TiF₂(a) → TiF(a) + F(a) on TiN(100)-N/Ti was studied in harmonic transition-state theory on optB88-vdW//rev-vdW-DF2 (remark: the same calculation in rev-vdW-DF2 missed its lab check on barriers), where its log10 of the rate constant of the forward reaction in s⁻¹ at 200 °C equals -3.1, its log10 of the rate constant of the forward reaction in s⁻¹ at 300 °C equals -0.2, its log10 of the rate constant of the forward reaction in s⁻¹ at 400 °C equals 1.8 and its log10(k_rev/s⁻¹) at 300 °C, per site at unit coverages equals 12.4.
the reaction MoO(OH)* → MoO* + OH* on Si-terminated tetragonal MoSi2(112) was studied in harmonic transition-state theory on RPBE//rev-vdW-DF2, where its log10 of the rate constant of the forward reaction in s⁻¹ at 200 °C equals 2.4, its log10 of the rate constant of the forward reaction in s⁻¹ at 300 °C equals 4.1, its log10 of the rate constant of the forward reaction in s⁻¹ at 400 °C equals 5.2 and its log10(k_rev/s⁻¹) at 300 °C, per site at unit coverages equals 1.1.
the reaction SiH3OC(CH3)(CHC(CH3)(O))* → acac* + SiH3* on Si-terminated CoSi2(111) (acac: acetylacetonate) was studied in harmonic transition-state theory on RPBE//rev-vdW-DF2 (remark: a lower, chelated state may have been missed; the reactant is unbound in this method, so this means little), where its log10 of the rate constant of the forward reaction in s⁻¹ at 200 °C equals 9.8, its log10 of the rate constant of the forward reaction in s⁻¹ at 300 °C equals 10.5 and its log10 of the rate constant of the forward reaction in s⁻¹ at 400 °C equals 11.1.
splitting of chemisorbed Al(CH₃)ClI into adsorbed Al(CH₃)I and a chlorine adatom on Al-terminated Al₃Ta(110) was studied in harmonic transition-state theory on rev-vdW-DF2 (remark: this method missed its lab check on barriers; no saddle was found on the path), where its log10 of the rate constant of the forward reaction in s⁻¹ at 200 °C equals 8.9, its log10 of the rate constant of the forward reaction in s⁻¹ at 300 °C equals 9.8, its log10 of the rate constant of the forward reaction in s⁻¹ at 400 °C equals 10.5 and its log10 of the reaction probability per gas-surface collision at 300 °C equals 0.0.
CF₂CCHC(CF₂)OH* → CF₂CCHC(CF₂)O* + H* on the Al-terminated θ-CuAl₂(001) surface was studied in harmonic transition-state theory on RPBE//rev-vdW-DF2, where its log10 of the rate constant of the forward reaction in s⁻¹ at 200 °C equals 5.2, its log10 of the rate constant of the forward reaction in s⁻¹ at 300 °C equals 6.6, its log10 of the rate constant of the forward reaction in s⁻¹ at 400 °C equals 7.6, its log10(k_rev/s⁻¹) at 300 °C, per site at unit coverages equals -1.2 and its log10 of the reaction probability per gas-surface collision at 300 °C equals 0.0.
AlH(CH₃)₂Cl(a) → AlH(CH₃)₂(a) + Cl(a) on CoAl(110)-Al/Co was studied in harmonic transition-state theory on rev-vdW-DF2 (remark: this method missed its lab check on barriers; no saddle, as the path falls straight to the products; further bonds break past the saddle), where its log10 of the rate constant of the forward reaction in s⁻¹ at 200 °C equals 13.0, its log10 of the rate constant of the forward reaction in s⁻¹ at 300 °C equals 13.0, its log10 of the rate constant of the forward reaction in s⁻¹ at 400 °C equals 12.9 and its log10(k_rev/s⁻¹) at 300 °C, per site at unit coverages equals 8.2.
Within harmonic transition-state theory on RPBE//rev-vdW-DF2, the decomposition of a surface-bound C6 chain to 2 CCC adsorbates on the (0001) surface of ruthenium (chain-C6: a chain of bare carbon atoms) is found to have a log10 of the rate constant of the forward reaction in s⁻¹ at 200 °C of 0.0, a log10 of the rate constant of the forward reaction in s⁻¹ at 300 °C of 2.1, a log10 of the rate constant of the forward reaction in s⁻¹ at 400 °C of 3.6 and a log10(k_rev/s⁻¹) at 300 °C, per site at unit coverages of -1.1.
Within harmonic transition-state theory on rev-vdW-DF2, CC(O)O* → CO₂* + C* on Mo(110) (remark: this method missed its lab check on barriers) is found to have a log10 of the rate constant of the forward reaction in s⁻¹ at 200 °C of 3.6, a log10 of the rate constant of the forward reaction in s⁻¹ at 300 °C of 5.4, a log10 of the rate constant of the forward reaction in s⁻¹ at 400 °C of 6.7 and a log10(k_rev/s⁻¹) at 300 °C, per site at unit coverages of 0.4.
Within harmonic transition-state theory on rev-vdW-DF2, the reaction CCHCC* → CCHC* + C* on Rh(211) (remark: this method missed its lab check on barriers) is found to have a log10 of the rate constant of the forward reaction in s⁻¹ at 200 °C of 3.8, a log10 of the rate constant of the forward reaction in s⁻¹ at 300 °C of 5.4, a log10 of the rate constant of the forward reaction in s⁻¹ at 400 °C of 6.6 and a log10(k_rev/s⁻¹) at 300 °C, per site at unit coverages of 0.2.
Within harmonic transition-state theory on rev-vdW-DF2, splitting of chemisorbed WOCl₄ into adsorbed WOCl₃ and a chlorine adatom on Si-terminated WSi₂(112) with the tetragonal structure (remark: this method missed its lab check on barriers; the barrier may be too low, as DFT didn't follow the whole path; the saddle is mainly another motion than the bond's breaking) is found to have a log10 of the rate constant of the forward reaction in s⁻¹ at 200 °C of 8.6, a log10 of the rate constant of the forward reaction in s⁻¹ at 300 °C of 9.3, a log10 of the rate constant of the forward reaction in s⁻¹ at 400 °C of 9.8 and a log10 of the reaction probability per gas-surface collision at 300 °C of 0.0.
Within harmonic transition-state theory on optB88-vdW//rev-vdW-DF2, the surface reaction CH₂CCH₂(ads) → CH₂CCH(ads) + H(ads) on the Mo/N-terminated (001) plane of β-Mo₂N (remark: the same calculation in rev-vdW-DF2 missed its lab check on barriers) is found to have a log10 of the rate constant of the forward reaction in s⁻¹ at 200 °C of 8.6, a log10 of the rate constant of the forward reaction in s⁻¹ at 300 °C of 9.4, a log10 of the rate constant of the forward reaction in s⁻¹ at 400 °C of 10.0, a log10(k_rev/s⁻¹) at 300 °C, per site at unit coverages of 8.2 and a log10 of the reaction probability per gas-surface collision at 300 °C of 0.0.
Within harmonic transition-state theory on optB88-vdW//rev-vdW-DF2, the loss of one Br atom from adsorbed SiH₂Br₂ to the W(110) surface, leaving SiH₂Br* and Br* (remark: the same calculation in rev-vdW-DF2 missed its lab check on barriers; it probably has a faster way to split; further bonds break past the saddle) is found to have a log10 of the rate constant of the forward reaction in s⁻¹ at 200 °C of 11.8, a log10 of the rate constant of the forward reaction in s⁻¹ at 300 °C of 12.0, a log10 of the rate constant of the forward reaction in s⁻¹ at 400 °C of 12.1, a log10(k_rev/s⁻¹) at 300 °C, per site at unit coverages of 3.6 and a log10 of the reaction probability per gas-surface collision at 300 °C of 0.0.